{"formula": "Ba2AgSi", "case": "(11-20)-oriented film, ≈9-Å-thick layer, indices in the ordered crystal's lattice basis", "xc": "HSE03", "remark": "doubtful: a missing or small moment may come from starting with too little spin, or none", "calculated band gap [eV]": 0.00}
{"formula": "La4InTe3 (100)", "sg": "I4/mmm, tetragonal", "case": "9.6 Å slab", "xc": "DFT (r2SCAN)", "calculated band gap [eV]": 0.00}
{"formula": "ZrTa2Nb3", "sg": "P4/mmm, tetragonal", "xc": "hybrid DFT (HSE06)", "calculated band gap [eV]": 0.00}
{"formula": "Cu2CdSiS2Te2", "sg": "Fmm2", "xc": "LDA+U", "calculated band gap [eV]": 0.35}
{"formula": "IrPt4Ni5 (101)", "sg": "P4/mmm, tetragonal", "case": "10.6 Å slab", "xc": "hybrid DFT (HSE06)", "calculated band gap [eV]": 0.00}
{"formula": "Zr3Pd2Pt2As4", "sg": "Fmm2, orthorhombic", "xc": "DFT (LDA)", "calculated band gap [eV]": 0.78}
{"formula": "ordered Mg0.2Cd0.4Hg0.4S (100)", "sg": "Imm2, orthorhombic", "case": "4.1 Å slab", "xc": "HSEsol", "calculated band gap [eV]": 2.50}
{"formula": "Ca2Zn3In", "sg": "Cm", "case": "(010) surface, 6.8 Å film", "xc": "optPBE-vdW", "calculated band gap [eV]": 0.00}
{"formula": "Fe3Ir", "case": "(100)-oriented film, ~8 Å thick ({0001} of the parent hexagonal lattice), outermost Fe replaced by Co", "xc": "DFT (r2SCAN)", "calculated band gap [eV]": 0.00}
{"formula": "CaY2As2 (100)", "sg": "P4/mbm, tetragonal", "case": "11.6 Å slab", "xc": "r2SCAN+D3(BJ)", "calculated band gap [eV]": 0.00}
{"formula": "Nb3V2N5", "sg": "Cm", "xc": "DFT-PBEsol", "calculated band gap [eV]": 0.00}
{"formula": "InGa2Al2B3P8", "sg": "P2, monoclinic", "xc": "hybrid DFT (HSE06)", "calculated band gap [eV]": 1.41}